Calculated properties

Compound  Symmetry  Case  Functional  Remark  Result
SrCeGd11Cu3O24(101) slab  P1  -  r2SCAN  may be polar  surface formation energy 1.05 J/m2
CaAcRu2Ge2  Pmma  no spin  r2SCAN  -  computed E_gap 0.00 eV
Pr2ZnO4  P4_2/ncm  -  the study of doping limits (r2SCAN, against HSE06's band edges)  -  n-type doping limit below the conduction band minimum 1.35 eV
MnTiW4Se12  P-6  -  r2SCAN  the magnetic order is undecided  net magnetic moment μ 0.06 μB/atom
LaCu3  P2_1/m  -  r2SCAN+rVV10  -  ΔHf -0.11 eV per atom
Ga2Al4CrV4SiO24  P1  -  HSE06  -  computed E_gap 2.63 eV
LaMgSn  Pnma  hydrogen interstitial  r2SCAN  -  H–host binding energy for a single guest atom 0.70 eV; partial atomic volume of a single added H atom 1.0 Å3; change in total magnetic moment of the cell on adding one H atom -0.88 μB
CsBaSr2Mg7Al9N16  P1  -  HSE06  -  computed E_gap 3.54 eV
YSbI6  R3  -  r2SCAN+rVV10  -  volumetric mass density 4.82 g/cm^3; energy relative to competing phases 1 meV atom⁻¹; cohesive energy of the solid 2.98 eV per atom
MgCd2Zn2Se5  I-4m2  -  r2SCAN+rVV10  -  net magnetic moment μ 0.00 μB/atom
SrCa2Ga2Si2  Immm  nitrogen interstitial  r2SCAN  in a cell of 14 atoms  N–host binding energy for a single guest atom 1.08 eV; partial atomic volume of a single added N atom 10.3 Å3
TlV3O8  P2/c  -  HSE06  -  computed smallest direct band-gap energy Eg,dir 2.03 eV
C15 Laves phase BaPd2(111) slab  -  different surface termination  r2SCAN  -  surface formation energy 0.85 J/m2
Zn2SiO4  R-3  -  HSE06  -  net magnetic moment μ 0.00 μB/atom
GeSi  P3112  -  r2SCAN  -  shear modulus G 48 GPa; modulus of elasticity 119 GPa
Y2Ni2O7  Fd-3m  -  r2SCAN+U+rVV10  -  bulk modulus 212 GPa